amorphous indium gallium zinc oxide with an atomic ratio of In:Ga:Zn = 2:1:2, in the absence of defects by r2SCAN (remark: such values missed their lab check, which had only other elements; a learned potential made the glass) -> per-sample mean magnitude of the ¹¹⁵In nuclear quadrupole coupling constant C_Q, averaged across 7 quenched samples 198 MHz, mean absolute C_Q(¹¹⁵In), min. of 7 quenched samples 189 MHz, average magnitude of the ¹¹⁵In quadrupole coupling constant C_Q, highest of 7 melt-quenched structures 210 MHz, 1σ variation of the mean ¹¹⁵In C_Q magnitude across 7 quenched samples 9 MHz
In-Ga-O in the amorphous phase (In:Ga at. ratio 3:1), 54 In atoms, pristine, quenched model 6 by r2SCAN with semicore states (remark: such values missed their lab check, which had only other elements; a learned potential made the glass) -> absolute indium-115 quadrupolar coupling C_Q averaged over all indium atoms 220 MHz, mean absolute ¹¹⁵In C_Q of the 25 InO5 sites 258 MHz, mean absolute ¹¹⁵In C_Q of the 27 InO6 sites 180 MHz